Within B2GP-PLYP-D3(BJ)//ωB97X-D3(BJ), gaseous Te(vinyl) (name: vinyltellurium) (remark: not checked against measurements) is found to have a vertical ionization potential of 8.21 eV, an IE_ad of 8.20 eV, an EA (vertical) of 1.83 eV, an AEA of 1.90 eV and a vertical detachment energy of the anion of 1.89 eV.

Within ωB97M-V//ωB97X-D3(BJ), gaseous CoMe(CO)4 (name: tetracarbonyl(methyl)cobalt) (remark: not checked against measurements; the double hybrid and the other functionals disagree) is found to have a vertical ionization potential of 8.25 eV, an IE_ad of 7.34 eV and an adiabatic electron affinity (anion optimises to a rearranged structure) of 0.96 eV.

Within r2SCAN-D4//ωB97X-D3(BJ), gaseous Y(SiH3)Cl2 (name: dichloro(silyl)yttrium) (remark: not checked against measurements) is found to have a vertical ionization potential of 8.70 eV, an IE_ad of 7.93 eV, an EA (vertical) of 1.54 eV, an AEA of 1.66 eV and a vertical detachment energy of the anion of 1.75 eV.

gaseous ZnCl(NEtMe) (name: chloro(ethylmethylamido)zinc) was studied in PBE0-D3(BJ)//ωB97X-D3(BJ) (remark: not checked against measurements), where its vertical ionization potential equals 7.84 eV, its IE_ad equals 7.64 eV, its AEA equals 0.54 eV and its vertical detachment energy of the anion equals 1.86 eV.